r²SCAN predicts that ScIr<sub>3</sub>B<sub>2</sub> (scandium iridium boride) (space group P6/mmm) (remark: the magnetic order is undecided) has a net magnetic moment of 0.0 μB per atom.